First-principles data

Formula & Symmetry & Functional & Incompressibility [GPa] \\
\hline
CaMg$_{7}$O$_{8}$ & #156 & r²SCAN & 110 \\